Relaxed structures from a DFT study of these cases:
- (dimethylamino)trimethylsilane adsorbed on bare Rh(111)
- the reaction SiMe3(NMe2) → SiMe3* + NMe2* (SiMe3(NMe2) = (dimethylamino)trimethylsilane) on bare Rh(111)
- the reaction SiMe3(NMe2) → C5H14NSi* + H* (by C-H scission; SiMe3(NMe2) = (dimethylamino)trimethylsilane) on bare Rh(111)

They can include metastable forms and reference structures, such as a clean host or a free molecule. Learned potentials proposed many of the starting structures, and made any amorphous part.

A slab (C5H15NRh64Si, net moment 0.8 μB), relaxed in r2SCAN+rVV10 with the first 32 atoms held:
86
Lattice="10.7142 0 0 -5.3571 9.2788 0 0 0 27.5" pbc="T T F"
Rh 0 1.546 6
Rh 2.679 1.546 6
Rh 5.357 1.546 6
Rh 8.036 1.546 6
Rh -1.339 3.866 6
Rh 1.339 3.866 6
Rh 4.018 3.866 6
Rh 6.696 3.866 6
Rh -2.679 6.186 6
Rh 0 6.186 6
Rh 2.679 6.186 6
Rh 5.357 6.186 6
Rh -4.018 8.506 6
Rh -1.339 8.506 6
Rh 1.339 8.506 6
Rh 4.018 8.506 6
Rh 1.339 0.773 8.187
Rh 4.018 0.773 8.187
Rh 6.696 0.773 8.187
Rh 9.375 0.773 8.187
Rh 0 3.093 8.187
Rh 2.679 3.093 8.187
Rh 5.357 3.093 8.187
Rh 8.036 3.093 8.187
Rh -1.339 5.413 8.187
Rh 1.339 5.413 8.187
Rh 4.018 5.413 8.187
Rh 6.696 5.413 8.187
Rh -2.679 7.732 8.187
Rh 0 7.732 8.187
Rh 2.679 7.732 8.187
Rh 5.357 7.732 8.187
Rh 0 0.001 10.333
Rh -1.337 2.325 10.339
Rh 1.337 2.325 10.336
Rh 4.018 2.319 10.336
Rh 6.698 2.32 10.336
Rh -2.674 4.643 10.341
Rh 2.677 4.64 10.33
Rh 5.358 4.64 10.336
Rh -4.012 6.959 10.338
Rh 4.013 6.958 10.339
Rh -2.675 9.274 10.336
Rh 0 9.276 10.33
Rh 2.675 9.275 10.339
Rh 0 4.654 10.368
Rh -1.326 6.951 10.369
Rh 1.328 6.952 10.356
Rh 0.005 1.538 12.493
Rh 2.68 1.546 12.502
Rh 8.034 1.544 12.495
Rh 5.355 1.554 12.493
Rh -1.341 3.856 12.504
Rh 1.348 3.851 12.484
Rh 4.024 3.861 12.493
Rh 6.687 3.86 12.493
Rh -2.687 6.187 12.503
Rh 2.698 6.185 12.485
Rh 5.356 6.186 12.495
Rh -4.022 8.513 12.493
Rh -1.348 8.52 12.485
Rh 1.348 8.522 12.485
Rh 4.027 8.511 12.497
Rh 0.008 6.19 12.705
H -1.714 3.467 14.696
H -3.22 6.021 14.691
H 1.195 8.224 14.748
H 2.366 6.181 14.754
N 0.258 6.33 14.941
H 1.541 4.634 15.05
H -0.553 8.295 15.067
C 1.545 5.695 15.307
C 0.367 7.76 15.311
H -2.661 7.483 15.521
H -0.203 3.231 15.589
C -1.173 3.731 15.621
C -2.715 6.396 15.599
Si -1.084 5.563 15.915
H -1.751 3.283 16.438
H 1.756 5.82 16.377
H -3.388 6.155 16.429
H 0.595 7.875 16.378
C -0.673 5.819 17.73
H 0.265 5.353 18.036
H -0.645 6.87 18.023
H -1.47 5.347 18.311

A slab (C5H15NRh64Si, net moment 0.8 μB), relaxed in r2SCAN+rVV10 with the first 32 atoms held:
86
Lattice="10.7142 0 0 -5.3571 9.2788 0 0 0 27.5" pbc="T T F"
Rh 0 1.546 6
Rh 2.679 1.546 6
Rh 5.357 1.546 6
Rh 8.036 1.546 6
Rh -1.339 3.866 6
Rh 1.339 3.866 6
Rh 4.018 3.866 6
Rh 6.696 3.866 6
Rh -2.679 6.186 6
Rh 0 6.186 6
Rh 2.679 6.186 6
Rh 5.357 6.186 6
Rh -4.018 8.506 6
Rh -1.339 8.506 6
Rh 1.339 8.506 6
Rh 4.018 8.506 6
Rh 1.339 0.773 8.187
Rh 4.018 0.773 8.187
Rh 6.696 0.773 8.187
Rh 9.375 0.773 8.187
Rh 0 3.093 8.187
Rh 2.679 3.093 8.187
Rh 5.357 3.093 8.187
Rh 8.036 3.093 8.187
Rh -1.339 5.413 8.187
Rh 1.339 5.413 8.187
Rh 4.018 5.413 8.187
Rh 6.696 5.413 8.187
Rh -2.679 7.732 8.187
Rh 0 7.732 8.187
Rh 2.679 7.732 8.187
Rh 5.357 7.732 8.187
Rh 0.006 -0.001 10.336
Rh 8.03 -0.001 10.337
Rh -1.34 2.319 10.333
Rh 1.343 2.315 10.338
Rh 4.018 2.314 10.34
Rh 6.693 2.315 10.338
Rh -2.677 4.644 10.339
Rh -0.002 4.644 10.337
Rh 2.678 4.638 10.336
Rh 5.357 4.638 10.336
Rh -4.016 6.96 10.331
Rh 1.338 6.96 10.33
Rh 4.018 6.959 10.336
Rh -1.339 6.972 10.356
Rh -2.665 9.272 10.37
Rh -0.013 9.271 10.366
Rh -0.011 1.547 12.491
Rh 8.044 1.547 12.495
Rh 2.673 1.554 12.507
Rh 5.363 1.554 12.498
Rh -1.339 3.856 12.496
Rh 1.336 3.87 12.493
Rh 4.021 3.877 12.493
Rh 6.697 3.865 12.498
Rh -2.687 6.172 12.488
Rh 0.011 6.17 12.484
Rh 2.687 6.184 12.492
Rh 5.351 6.183 12.494
Rh -4.034 8.505 12.485
Rh 1.357 8.506 12.482
Rh 4.019 8.505 12.502
Rh -1.339 8.496 12.707
H 2.634 2.119 14.616
H 5.911 1.531 14.729
H -2.424 6.412 14.745
H -0.064 6.506 14.782
N -1.316 8.212 14.949
H 0.804 8.043 15.005
H -3.407 7.851 15.108
C -2.461 7.351 15.324
C -0.081 7.476 15.304
H 1.571 0.905 15.366
C 2.483 1.487 15.512
C 5.572 1.4 15.769
Si 3.974 0.468 15.936
H 5.441 2.405 16.181
H 6.388 0.916 16.31
H 2.3 2.193 16.33
H -2.416 7.079 16.386
H -0.039 7.268 16.382
C -1.569 9.257 17.739
H -2.559 8.857 17.966
H -0.822 8.541 18.084
H 3.914 0.885 18.338

A slab (C5H15NRh64Si, net moment 0.8 μB), relaxed in r2SCAN+rVV10 with the first 32 atoms held:
86
Lattice="10.7142 0 0 -5.3571 9.2788 0 0 0 27.5" pbc="T T F"
Rh 0 1.546 6
Rh 2.679 1.546 6
Rh 5.357 1.546 6
Rh 8.036 1.546 6
Rh -1.339 3.866 6
Rh 1.339 3.866 6
Rh 4.018 3.866 6
Rh 6.696 3.866 6
Rh -2.679 6.186 6
Rh 0 6.186 6
Rh 2.679 6.186 6
Rh 5.357 6.186 6
Rh -4.018 8.506 6
Rh -1.339 8.506 6
Rh 1.339 8.506 6
Rh 4.018 8.506 6
Rh 1.339 0.773 8.187
Rh 4.018 0.773 8.187
Rh 6.696 0.773 8.187
Rh 9.375 0.773 8.187
Rh 0 3.093 8.187
Rh 2.679 3.093 8.187
Rh 5.357 3.093 8.187
Rh 8.036 3.093 8.187
Rh -1.339 5.413 8.187
Rh 1.339 5.413 8.187
Rh 4.018 5.413 8.187
Rh 6.696 5.413 8.187
Rh -2.679 7.732 8.187
Rh 0 7.732 8.187
Rh 2.679 7.732 8.187
Rh 5.357 7.732 8.187
Rh 0.004 -0.001 10.336
Rh 8.031 0 10.337
Rh -1.34 2.322 10.331
Rh 1.341 2.317 10.334
Rh 4.018 2.316 10.335
Rh 6.694 2.317 10.337
Rh -2.676 4.647 10.339
Rh -0.002 4.645 10.339
Rh 2.679 4.64 10.336
Rh 5.357 4.639 10.337
Rh -4.015 6.962 10.334
Rh 1.335 6.961 10.336
Rh 4.018 6.96 10.337
Rh -1.338 6.973 10.376
Rh -2.666 9.271 10.358
Rh -0.012 9.27 10.36
Rh -0.007 1.549 12.493
Rh 8.042 1.549 12.494
Rh 2.67 1.562 12.483
Rh 5.364 1.559 12.488
Rh -1.343 3.854 12.491
Rh 1.342 3.861 12.492
Rh 4.018 3.873 12.497
Rh 6.696 3.865 12.497
Rh -2.689 6.178 12.5
Rh 0.008 6.181 12.507
Rh 2.689 6.183 12.492
Rh 5.35 6.183 12.495
Rh -4.036 8.503 12.483
Rh 1.358 8.504 12.484
Rh 4.017 8.507 12.502
Rh -1.34 8.512 12.704
H 0.061 5.574 14.622
H -3.261 6.281 14.719
H 2.721 1.197 14.8
H 5.082 1.322 14.755
N -1.36 8.787 14.952
H -3.483 8.929 15.023
H 0.727 9.173 15.106
C 2.754 0.226 15.319
C 5.132 0.381 15.329
H 1.12 6.835 15.298
C 0.224 6.24 15.49
C -2.871 6.309 15.75
Si -1.275 7.245 15.925
H -2.718 5.269 16.053
H 0.447 5.568 16.327
H 2.717 0.428 16.398
H 5.088 0.645 16.393
H -3.662 6.733 16.374
C -1.083 7.721 17.731
H -0.093 8.123 17.955
H -1.831 8.432 18.086
H -1.203 6.809 18.324

A slab (C5H15NRh64Si, net moment 0.7 μB), relaxed in r2SCAN+rVV10 with the first 32 atoms held:
86
Lattice="10.7142 0 0 -5.3571 9.2788 0 0 0 27.5" pbc="T T F"
Rh 0 1.546 6
Rh 2.679 1.546 6
Rh 5.357 1.546 6
Rh 8.036 1.546 6
Rh -1.339 3.866 6
Rh 1.339 3.866 6
Rh 4.018 3.866 6
Rh 6.696 3.866 6
Rh -2.679 6.186 6
Rh 0 6.186 6
Rh 2.679 6.186 6
Rh 5.357 6.186 6
Rh -4.018 8.506 6
Rh -1.339 8.506 6
Rh 1.339 8.506 6
Rh 4.018 8.506 6
Rh 1.339 0.773 8.187
Rh 4.018 0.773 8.187
Rh 6.696 0.773 8.187
Rh 9.375 0.773 8.187
Rh 0 3.093 8.187
Rh 2.679 3.093 8.187
Rh 5.357 3.093 8.187
Rh 8.036 3.093 8.187
Rh -1.339 5.413 8.187
Rh 1.339 5.413 8.187
Rh 4.018 5.413 8.187
Rh 6.696 5.413 8.187
Rh -2.679 7.732 8.187
Rh 0 7.732 8.187
Rh 2.679 7.732 8.187
Rh 5.357 7.732 8.187
Rh 0 0 10.341
Rh 2.679 0.001 10.34
Rh 5.358 0.004 10.348
Rh 8.036 0 10.336
Rh -1.339 2.32 10.336
Rh 1.341 2.32 10.34
Rh 4.021 2.319 10.344
Rh 6.699 2.318 10.345
Rh -0.001 4.639 10.34
Rh 2.681 4.638 10.339
Rh 5.361 4.636 10.345
Rh 8.032 4.636 10.347
Rh -4.018 6.958 10.341
Rh -1.34 6.96 10.341
Rh 1.339 6.96 10.34
Rh 4.019 6.957 10.34
Rh 0.001 1.545 12.501
Rh 2.669 1.547 12.499
Rh 5.346 1.539 12.528
Rh 8.041 1.543 12.483
Rh -1.331 3.868 12.497
Rh 1.338 3.867 12.501
Rh 4.006 3.873 12.495
Rh 6.698 3.877 12.53
Rh -2.676 6.193 12.498
Rh 0.001 6.185 12.501
Rh 2.677 6.186 12.501
Rh 5.353 6.193 12.499
Rh -4.019 8.506 12.503
Rh -1.345 8.499 12.498
Rh 1.341 8.497 12.497
Rh 4.02 8.505 12.5
H 5.475 1.453 14.503
H 6.879 3.745 14.497
H 2.434 9.005 14.944
H -1.215 2.501 15.01
C 5.409 1.682 15.627
C 6.663 3.705 15.625
H 4.502 2.282 15.744
H 5.728 4.256 15.758
C 2.549 9.013 16.037
H 5.28 0.709 16.1
C -1.194 2.349 16.098
N 6.572 2.362 16.08
H 7.489 4.248 16.083
H -0.315 1.736 16.317
H 3.484 8.49 16.26
H 1.732 8.424 16.461
H -1.04 3.324 16.568
Si 7.979 1.481 16.685
C 7.914 1.473 18.552
H 7.001 0.992 18.912
H 8.765 0.93 18.971
H 7.935 2.489 18.952

A slab (C5H15NRh64Si, net moment 0.7 μB), relaxed in r2SCAN+rVV10 with the first 32 atoms held:
86
Lattice="10.7142 0 0 -5.3571 9.2788 0 0 0 27.5" pbc="T T F"
Rh 0 1.546 6
Rh 2.679 1.546 6
Rh 5.357 1.546 6
Rh 8.036 1.546 6
Rh -1.339 3.866 6
Rh 1.339 3.866 6
Rh 4.018 3.866 6
Rh 6.696 3.866 6
Rh -2.679 6.186 6
Rh 0 6.186 6
Rh 2.679 6.186 6
Rh 5.357 6.186 6
Rh -4.018 8.506 6
Rh -1.339 8.506 6
Rh 1.339 8.506 6
Rh 4.018 8.506 6
Rh 1.339 0.773 8.187
Rh 4.018 0.773 8.187
Rh 6.696 0.773 8.187
Rh 9.375 0.773 8.187
Rh 0 3.093 8.187
Rh 2.679 3.093 8.187
Rh 5.357 3.093 8.187
Rh 8.036 3.093 8.187
Rh -1.339 5.413 8.187
Rh 1.339 5.413 8.187
Rh 4.018 5.413 8.187
Rh 6.696 5.413 8.187
Rh -2.679 7.732 8.187
Rh 0 7.732 8.187
Rh 2.679 7.732 8.187
Rh 5.357 7.732 8.187
Rh -0.001 0.004 10.347
Rh 2.678 0.001 10.34
Rh 5.356 -0.001 10.341
Rh 8.036 0 10.339
Rh 1.335 2.318 10.344
Rh 4.016 2.319 10.339
Rh 6.697 2.32 10.339
Rh 9.372 2.318 10.346
Rh -2.674 4.636 10.348
Rh -0.003 4.637 10.342
Rh 2.678 4.639 10.337
Rh 5.359 4.64 10.34
Rh -4.016 6.96 10.341
Rh -1.339 6.958 10.34
Rh 1.338 6.958 10.339
Rh 4.019 6.96 10.339
Rh 0.009 1.539 12.531
Rh 2.689 1.546 12.5
Rh 5.358 1.546 12.5
Rh 8.028 1.543 12.49
Rh -1.34 3.88 12.529
Rh 1.351 3.873 12.489
Rh 4.022 3.869 12.499
Rh 6.691 3.866 12.5
Rh -2.682 6.193 12.499
Rh 0.005 6.196 12.497
Rh 2.683 6.189 12.499
Rh 5.357 6.185 12.502
Rh -4.013 8.498 12.498
Rh -1.337 8.507 12.503
Rh 1.34 8.507 12.501
Rh 4.015 8.5 12.496
H 0.156 1.567 14.475
H -1.138 3.944 14.532
H 1.362 5.427 14.979
H 2.762 2.525 15.055
H 9.597 1.108 15.641
C -0.134 1.583 15.592
C -1.246 3.689 15.644
H 8.519 3.154 15.732
H 0.615 0.953 16.07
C 2.789 2.669 16.144
N -0.145 2.908 16.099
H -1.312 4.652 16.149
C 1.416 5.414 16.076
H 3.717 3.203 16.369
H 2.372 5.866 16.356
H 0.621 6.06 16.454
H 2.856 1.684 16.611
Si 1.325 3.668 16.722
C 1.24 3.679 18.587
H 0.374 4.244 18.938
H 1.161 2.666 18.986
H 2.134 4.14 19.016

A slab (C5H15NRh64Si, net moment 0.8 μB), relaxed in r2SCAN+rVV10 with the first 32 atoms held:
86
Lattice="10.7142 0 0 -5.3571 9.2788 0 0 0 27.5" pbc="T T F"
Rh 0 1.546 6
Rh 2.679 1.546 6
Rh 5.357 1.546 6
Rh 8.036 1.546 6
Rh -1.339 3.866 6
Rh 1.339 3.866 6
Rh 4.018 3.866 6
Rh 6.696 3.866 6
Rh -2.679 6.186 6
Rh 0 6.186 6
Rh 2.679 6.186 6
Rh 5.357 6.186 6
Rh -4.018 8.506 6
Rh -1.339 8.506 6
Rh 1.339 8.506 6
Rh 4.018 8.506 6
Rh 1.339 0.773 8.187
Rh 4.018 0.773 8.187
Rh 6.696 0.773 8.187
Rh 9.375 0.773 8.187
Rh 0 3.093 8.187
Rh 2.679 3.093 8.187
Rh 5.357 3.093 8.187
Rh 8.036 3.093 8.187
Rh -1.339 5.413 8.187
Rh 1.339 5.413 8.187
Rh 4.018 5.413 8.187
Rh 6.696 5.413 8.187
Rh -2.679 7.732 8.187
Rh 0 7.732 8.187
Rh 2.679 7.732 8.187
Rh 5.357 7.732 8.187
Rh 2.684 0 10.338
Rh 10.71 0 10.338
Rh 1.34 2.32 10.333
Rh 4.022 2.315 10.336
Rh 6.697 2.317 10.33
Rh 9.371 2.316 10.34
Rh -2.677 4.64 10.336
Rh 0.003 4.644 10.338
Rh 2.677 4.645 10.337
Rh 5.357 4.639 10.336
Rh -4.016 6.96 10.336
Rh -1.335 6.962 10.34
Rh 4.016 6.96 10.33
Rh 1.339 6.974 10.366
Rh 0.012 9.271 10.37
Rh 2.666 9.272 10.357
Rh 0.009 1.552 12.498
Rh 2.674 1.556 12.492
Rh 5.351 1.563 12.484
Rh 8.044 1.561 12.488
Rh -1.339 3.866 12.497
Rh 1.343 3.859 12.494
Rh 4.02 3.866 12.502
Rh 6.696 3.873 12.494
Rh -2.687 6.178 12.493
Rh -0.004 6.177 12.499
Rh 2.688 6.17 12.482
Rh 5.363 6.18 12.493
Rh -4.022 8.505 12.493
Rh -1.347 8.507 12.506
Rh 4.037 8.505 12.484
Rh 1.346 8.508 12.706
H -1.923 8.212 14.624
H 7.951 1.201 14.749
H 0.358 5.698 14.72
H 3.686 8.37 14.79
N 1.584 8.622 14.947
H 2.775 6.86 15.023
H 6.216 1.337 15.116
H 3.988 0.487 15.294
C 7.12 0.763 15.328
C 2.831 7.911 15.313
C -1.422 8.692 15.486
C 0.21 6.063 15.751
Si 0.209 7.914 15.916
H -0.757 5.672 16.082
H -2.105 8.541 16.33
H 7.381 0.855 16.39
H 0.99 5.602 16.363
H 3.028 7.987 16.391
C 0.523 8.322 17.721
H 5.737 0.102 17.945
H 1.511 8.027 18.079
H -0.21 7.766 18.314

A slab (C5H15NRh64Si, net moment 1.1 μB), relaxed in r2SCAN+rVV10 with the first 32 atoms held:
86
Lattice="10.7142 0 0 -5.3571 9.2788 0 0 0 27.5" pbc="T T F"
Rh 0 1.546 6
Rh 2.679 1.546 6
Rh 5.357 1.546 6
Rh 8.036 1.546 6
Rh -1.339 3.866 6
Rh 1.339 3.866 6
Rh 4.018 3.866 6
Rh 6.696 3.866 6
Rh -2.679 6.186 6
Rh 0 6.186 6
Rh 2.679 6.186 6
Rh 5.357 6.186 6
Rh -4.018 8.506 6
Rh -1.339 8.506 6
Rh 1.339 8.506 6
Rh 4.018 8.506 6
Rh 1.339 0.773 8.187
Rh 4.018 0.773 8.187
Rh 6.696 0.773 8.187
Rh 9.375 0.773 8.187
Rh 0 3.093 8.187
Rh 2.679 3.093 8.187
Rh 5.357 3.093 8.187
Rh 8.036 3.093 8.187
Rh -1.339 5.413 8.187
Rh 1.339 5.413 8.187
Rh 4.018 5.413 8.187
Rh 6.696 5.413 8.187
Rh -2.679 7.732 8.187
Rh 0 7.732 8.187
Rh 2.679 7.732 8.187
Rh 5.357 7.732 8.187
Rh 2.684 0.002 10.332
Rh 8.03 0 10.331
Rh 1.346 2.32 10.331
Rh 6.683 2.319 10.348
Rh 9.367 2.32 10.338
Rh 0.001 4.637 10.341
Rh 8.027 4.634 10.344
Rh -1.339 6.961 10.343
Rh 1.337 6.957 10.342
Rh 4.017 6.956 10.328
Rh 6.695 6.951 10.337
Rh 5.356 9.277 10.333
Rh 5.354 0.013 10.351
Rh 4.024 2.327 10.371
Rh 2.69 4.629 10.357
Rh 5.346 4.626 10.362
Rh -0.005 1.538 12.491
Rh 2.66 1.531 12.473
Rh 8.044 1.538 12.485
Rh -1.335 3.835 12.519
Rh 1.333 3.858 12.485
Rh 6.693 3.857 12.5
Rh -2.702 6.202 12.518
Rh 0.019 6.197 12.522
Rh 2.676 6.195 12.482
Rh 5.358 6.199 12.481
Rh -4.023 8.504 12.495
Rh -1.347 8.501 12.494
Rh 1.348 8.495 12.493
Rh 4.02 8.508 12.489
Rh 5.359 1.524 12.602
Rh 4.008 3.868 12.676
H -1.336 5.414 13.486
C 5.254 1.222 14.655
H 6.988 4.419 14.663
H 1.751 3.927 14.804
H 4.385 0.597 14.903
N 3.873 3.887 14.872
H 6.147 0.667 14.974
H 2.458 2.306 15.015
H 3.149 5.872 14.989
H 4.916 5.728 15.06
C 2.558 3.358 15.295
C 3.979 5.271 15.383
Si 5.204 2.83 15.553
H 7.642 3.102 15.631
C 6.799 3.794 15.553
H 2.431 3.462 16.379
H 6.838 4.475 16.41
H 3.925 5.284 16.48
C 4.778 2.525 17.359
H 3.922 1.86 17.483
H 5.638 2.035 17.825
H 4.588 3.442 17.922

A slab (C5H15NRh64Si, net moment 1.6 μB), relaxed in r2SCAN+rVV10 with the first 32 atoms held:
86
Lattice="10.7142 0 0 -5.3571 9.2788 0 0 0 27.5" pbc="T T F"
Rh 0 1.546 6
Rh 2.679 1.546 6
Rh 5.357 1.546 6
Rh 8.036 1.546 6
Rh -1.339 3.866 6
Rh 1.339 3.866 6
Rh 4.018 3.866 6
Rh 6.696 3.866 6
Rh -2.679 6.186 6
Rh 0 6.186 6
Rh 2.679 6.186 6
Rh 5.357 6.186 6
Rh -4.018 8.506 6
Rh -1.339 8.506 6
Rh 1.339 8.506 6
Rh 4.018 8.506 6
Rh 1.339 0.773 8.187
Rh 4.018 0.773 8.187
Rh 6.696 0.773 8.187
Rh 9.375 0.773 8.187
Rh 0 3.093 8.187
Rh 2.679 3.093 8.187
Rh 5.357 3.093 8.187
Rh 8.036 3.093 8.187
Rh -1.339 5.413 8.187
Rh 1.339 5.413 8.187
Rh 4.018 5.413 8.187
Rh 6.696 5.413 8.187
Rh -2.679 7.732 8.187
Rh 0 7.732 8.187
Rh 2.679 7.732 8.187
Rh 5.357 7.732 8.187
Rh 0.004 0.011 10.34
Rh 2.683 0.009 10.334
Rh 8.033 0 10.335
Rh -1.325 2.326 10.331
Rh 4.006 2.319 10.342
Rh 6.69 2.318 10.335
Rh -2.666 4.645 10.336
Rh 0.008 4.642 10.348
Rh 2.674 4.633 10.34
Rh 5.349 4.636 10.343
Rh -4.018 6.962 10.332
Rh 1.335 6.958 10.339
Rh 4.012 6.955 10.34
Rh -0.007 9.275 10.335
Rh 1.362 2.313 10.383
Rh -1.333 6.98 10.38
Rh -0.008 1.556 12.5
Rh 5.4 1.573 12.465
Rh 8.046 1.551 12.49
Rh -1.35 3.866 12.495
Rh 4.015 3.876 12.502
Rh 6.704 3.875 12.495
Rh -2.691 6.175 12.49
Rh -0.011 6.204 12.516
Rh 2.686 6.193 12.494
Rh 5.352 6.174 12.495
Rh -4.067 8.479 12.473
Rh 1.351 8.507 12.489
Rh 4.002 8.51 12.496
Rh 2.684 1.511 12.648
Rh 1.337 3.885 12.585
Rh -1.372 8.525 12.603
N 3.383 0.345 14.259
H 5.2 1.445 14.565
H -3.838 8.607 14.578
Si 1.122 4.313 14.895
C 4.445 0.862 15.124
H -0.759 6.002 15.133
C -2.961 8.986 15.134
H 0.824 6.805 15.209
H 0.427 1.932 15.341
H 3.498 3.598 15.327
H -0.942 3.031 15.443
H 3.317 5.342 15.455
C 0.272 5.903 15.489
H 4.966 0.034 15.62
C 0.119 2.921 15.689
C 2.835 4.388 15.689
H -2.508 8.135 15.658
H 2.024 0.428 15.871
H 4.023 1.53 15.884
H 0.236 5.863 16.586
H 0.22 2.954 16.78
H 2.756 4.304 16.78

A slab (C5H15NRh64Si, net moment 1.6 μB), relaxed in r2SCAN+rVV10 with the first 32 atoms held:
86
Lattice="10.7142 0 0 -5.3571 9.2788 0 0 0 27.5" pbc="T T F"
Rh 0 1.546 6
Rh 2.679 1.546 6
Rh 5.357 1.546 6
Rh 8.036 1.546 6
Rh -1.339 3.866 6
Rh 1.339 3.866 6
Rh 4.018 3.866 6
Rh 6.696 3.866 6
Rh -2.679 6.186 6
Rh 0 6.186 6
Rh 2.679 6.186 6
Rh 5.357 6.186 6
Rh -4.018 8.506 6
Rh -1.339 8.506 6
Rh 1.339 8.506 6
Rh 4.018 8.506 6
Rh 1.339 0.773 8.187
Rh 4.018 0.773 8.187
Rh 6.696 0.773 8.187
Rh 9.375 0.773 8.187
Rh 0 3.093 8.187
Rh 2.679 3.093 8.187
Rh 5.357 3.093 8.187
Rh 8.036 3.093 8.187
Rh -1.339 5.413 8.187
Rh 1.339 5.413 8.187
Rh 4.018 5.413 8.187
Rh 6.696 5.413 8.187
Rh -2.679 7.732 8.187
Rh 0 7.732 8.187
Rh 2.679 7.732 8.187
Rh 5.357 7.732 8.187
Rh 0.004 0.01 10.34
Rh 2.682 0.009 10.334
Rh 8.032 0.001 10.335
Rh -1.324 2.326 10.331
Rh 4.006 2.319 10.342
Rh 6.691 2.318 10.335
Rh -2.666 4.645 10.336
Rh 0.008 4.642 10.349
Rh 2.675 4.633 10.339
Rh 5.349 4.636 10.343
Rh -4.017 6.963 10.332
Rh 1.335 6.958 10.339
Rh 4.012 6.955 10.34
Rh -0.007 9.275 10.336
Rh 1.362 2.313 10.383
Rh -1.333 6.979 10.381
Rh -0.008 1.556 12.498
Rh 5.4 1.573 12.465
Rh 8.046 1.551 12.49
Rh -1.349 3.866 12.496
Rh 4.016 3.877 12.502
Rh 6.704 3.875 12.495
Rh -2.692 6.175 12.491
Rh -0.013 6.204 12.519
Rh 2.687 6.195 12.493
Rh 5.352 6.175 12.495
Rh -4.068 8.48 12.473
Rh 1.351 8.508 12.489
Rh 4.002 8.511 12.496
Rh 2.685 1.513 12.647
Rh 1.34 3.886 12.583
Rh -1.373 8.525 12.604
N 3.379 0.348 14.258
H 5.203 1.435 14.566
H -3.846 8.614 14.574
Si 1.145 4.359 14.887
C 4.444 0.857 15.124
H -0.652 6.162 15.051
C -2.971 8.997 15.132
H 0.974 6.853 15.244
H 3.492 3.569 15.34
H 0.4 2.003 15.366
H -0.953 3.124 15.426
H 3.372 5.32 15.445
C 0.349 5.983 15.465
H 4.959 0.025 15.619
C 0.102 3.003 15.691
C 2.856 4.386 15.689
H -2.525 8.15 15.666
H 2.01 0.447 15.86
H 4.027 1.526 15.885
H 0.236 5.918 16.556
H 0.188 3.055 16.783
H 2.77 4.319 16.78

A slab (C5H15NRh64Si, net moment 0.8 μB), relaxed in r2SCAN+rVV10 with the first 32 atoms held:
86
Lattice="10.7142 0 0 -5.3571 9.2788 0 0 0 27.5" pbc="T T F"
Rh 0 1.546 6
Rh 2.679 1.546 6
Rh 5.357 1.546 6
Rh 8.036 1.546 6
Rh -1.339 3.866 6
Rh 1.339 3.866 6
Rh 4.018 3.866 6
Rh 6.696 3.866 6
Rh -2.679 6.186 6
Rh 0 6.186 6
Rh 2.679 6.186 6
Rh 5.357 6.186 6
Rh -4.018 8.506 6
Rh -1.339 8.506 6
Rh 1.339 8.506 6
Rh 4.018 8.506 6
Rh 1.339 0.773 8.187
Rh 4.018 0.773 8.187
Rh 6.696 0.773 8.187
Rh 9.375 0.773 8.187
Rh 0 3.093 8.187
Rh 2.679 3.093 8.187
Rh 5.357 3.093 8.187
Rh 8.036 3.093 8.187
Rh -1.339 5.413 8.187
Rh 1.339 5.413 8.187
Rh 4.018 5.413 8.187
Rh 6.696 5.413 8.187
Rh -2.679 7.732 8.187
Rh 0 7.732 8.187
Rh 2.679 7.732 8.187
Rh 5.357 7.732 8.187
Rh 0 0.001 10.332
Rh -1.337 2.324 10.338
Rh 1.338 2.325 10.336
Rh 4.017 2.32 10.336
Rh 6.697 2.32 10.336
Rh -2.674 4.642 10.339
Rh 2.677 4.641 10.33
Rh 5.359 4.64 10.335
Rh -4.012 6.959 10.339
Rh 4.013 6.959 10.338
Rh -2.675 9.274 10.336
Rh 0 9.277 10.33
Rh 2.675 9.275 10.34
Rh 0 4.656 10.366
Rh -1.328 6.951 10.37
Rh 1.327 6.952 10.357
Rh 0.004 1.54 12.494
Rh 2.68 1.547 12.502
Rh 8.036 1.548 12.497
Rh 5.355 1.553 12.494
Rh -1.344 3.857 12.497
Rh 1.35 3.852 12.483
Rh 4.024 3.861 12.493
Rh 6.689 3.859 12.493
Rh -2.686 6.186 12.505
Rh 2.698 6.187 12.483
Rh 5.353 6.187 12.494
Rh -4.022 8.515 12.493
Rh -1.345 8.521 12.483
Rh 1.347 8.521 12.487
Rh 4.027 8.512 12.497
Rh 0.008 6.186 12.708
H -3.252 5.819 14.647
H -0.881 3.37 14.723
H 2.354 6.081 14.784
H 1.235 8.175 14.754
H 1.469 4.562 15.049
N 0.25 6.305 14.951
H -0.506 8.289 15.099
C 1.51 5.619 15.32
H -2.711 7.394 15.273
C 0.403 7.729 15.326
C -2.754 6.325 15.493
C -1.077 3.722 15.749
Si -1.111 5.572 15.923
H 8.664 3.313 16.036
H -3.429 6.19 16.346
H -0.315 3.268 16.388
H 1.711 5.717 16.396
H 0.648 7.831 16.391
C -0.802 5.983 17.728
H -0.956 7.041 17.951
H 0.189 5.698 18.086
H -1.53 5.42 18.32
